| Crystal | Space group | System | Functional | Result |
|---|---|---|---|---|
| HfGe₂SiO₈ | Pm | Ag_Si, on 1 of 4 sublattice sites | r2SCAN | lattice parameter a 4.478 Å; lattice parameter b 2.957 Å; unit-cell parameter c 9.004 Å; average distance from the dopant site to its 6 nearest neighbors 2.063 Å; ΔV_atom/V_atom 2.380 % |
| SnBi₄S₇ | P3̄m1 | Cl_S (site 2 of 4), on 1 of 21 sublattice sites | r²SCAN+rVV10 | lattice parameter a 4.062 Å; unit-cell parameter c 21.88 Å; average distance from the dopant site to its 3 nearest neighbors 2.918 Å; ΔV_atom/V_atom 0.987 % |
| BaMg5Ga2 | Immm | - | r2SCAN | lattice parameter a 4.516 Å; lattice parameter b 8.169 Å; unit-cell parameter c 10.86 Å |
| In₃Ga₃P₂As₄ | P1 | - | r2SCAN | lattice parameter a 4.108 Å; lattice parameter b 7.135 Å; unit-cell parameter c 10.91 Å |
| Ge₇S₂Se₄Te | Cm | - | PBEsol | lattice parameter a 6.777 Å; lattice parameter b 3.913 Å; unit-cell parameter c 23.06 Å |
| Ga₅Al₂As₂Sb₅ | P1 | Ge_Sb (site 1 of 5), on 1 of 10 sublattice sites | r2SCAN | lattice parameter a 4.218 Å; lattice parameter b 5.966 Å; unit-cell parameter c 15.31 Å; average distance from the dopant site to its 4 nearest neighbors 2.455 Å; ΔV_atom/V_atom -1.676 % |
| D022 vanadium trialuminide | - | Hf_Al (site 2 of 2), on 1 of 27 sublattice sites | r2SCAN | lattice parameter a 3.775 Å; unit-cell parameter c 8.273 Å; average distance from the dopant site to its 12 nearest neighbors 2.792 Å; ΔV_atom/V_atom 2.073 % |
| Y2InAlN4 | Pm | Si substituting for Al, 1 in 4 | r2SCAN | lattice parameter a 5.444 Å; lattice parameter b 3.589 Å; unit-cell parameter c 6.326 Å; average distance from the dopant site to its 4 nearest neighbors 1.822 Å; ΔV_atom/V_atom 0.131 % |
| La₂Rh₃Au | R3̄m | - | r2SCAN | lattice parameter a 5.537 Å; unit-cell parameter c 13.18 Å |
| Ti₃WAl₂C₂ | P3m1 | - | r2SCAN | lattice parameter a 3.028 Å; unit-cell parameter c 13.65 Å; crystal density 6.210 g/cm3; ⟨dNN⟩ 2.280 Å; shortest interatomic distance d_min 2.089 Å |
| Ti4C3Sb | P63/mmc | N substituting for C (site 2 of 2), 16.7% N | r2SCAN | lattice parameter a 3.144 Å; unit-cell parameter c 23.14 Å; average distance from the dopant site to its 6 nearest neighbors 2.155 Å; ΔV_atom/V_atom -0.716 % |
| KCl2 | P-1 | - | PBEsol | lattice parameter a 4.333 Å; lattice parameter b 4.426 Å; unit-cell parameter c 10.04 Å; crystal density 1.946 g/cm3; ⟨dNN⟩ 2.655 Å; mean separation ⟨d⟩ between potassium and its 7 closest neighbors 3.172 Å |
| ordered InAs₀.₇₅Sb₀.₂₅ | P4̄m2 | Te_As (site 2 of 2), on 1 of 12 sublattice sites | r2SCAN | lattice parameter a 4.470 Å; unit-cell parameter c 12.37 Å; average distance from the dopant site to its 4 nearest neighbors 2.913 Å; ΔV_atom/V_atom 2.200 % |
| TiCoNiAl | F-43m | Au substituting for Co, 1 in 8 | r2SCAN | lattice parameter a 5.859 Å; average distance from the dopant site to its 8 nearest neighbors 2.625 Å; ΔV_atom/V_atom 2.432 % |
| Pd5CuAs | P4/mmm | - | r2SCAN | lattice parameter a 3.954 Å; unit-cell parameter c 6.804 Å |
| Pt5Ag4 | I4/mmm | - | r2SCAN | lattice parameter a 8.569 Å; unit-cell parameter c 3.925 Å; crystal density 16.22 g/cm3; ⟨dNN⟩ 2.809 Å; mean separation ⟨d⟩ between platinum and its 12 closest neighbors 2.826 Å |